r²SCAN gives Ag₅Ga₂Mg₄ (C2/m, monoclinic) a width of the hyperbolic frequency range of 0.00 eV and an interband ε2 averaged over 800–2500 nm of 49. r²SCAN gives Al₂InSc₂ (P4/mbm, tetragonal) a (ρλ)_max (worst transport axis) of 35.5 ×10⁻¹⁶ Ω m². r²SCAN gives BaFO₂Sb (Cmcm, orthorhombic) a 5p-projected electron count per Ba site in the occupied bands of 5.9, a barycentre of the filled part of the Ba 5p band referenced to the valence band edge Ev of -11.25 eV, a 5s-projected electron count per Sb site in the occupied bands of 1.4, a barycentre of the filled part of the Sb 5s band referenced to the valence band edge Ev of -6.49 eV, a 5p-projected electron count per Sb site in the occupied bands of 1.7 and a barycentre of the filled part of the Sb 5p band referenced to the valence band edge Ev of -3.35 eV. r²SCAN gives Nb₅O₉Sr₂ (P4/mmm, tetragonal) a wavelength at the reflectance minimum of 430 nm and a dip reflectivity R_dip of 23 %.